{"formula": "Hf2TiSnO8", "sg": "#3", "xc": "PBE", "shear modulus (Hill average) [GPa]": 46.48, "Young's modulus (Hill average) [GPa]": 127.8, "highest zone-centre vibration of the computed cell [cm⁻¹]": 776.2, "energy of mixing from HfTiO4 and HfSnO4 in the P2/c structure [meV/atom]": 9.531, "Poisson's ratio (Hill average)": 0.375, "longitudinal speed of sound in a polycrystal [km/s]": 5.941}
{"formula": "CuGaS2(11-20) surface", "sg": "#156", "case": "5.6 Å thin film", "xc": "LDA", "electron affinity [eV]": 4.64}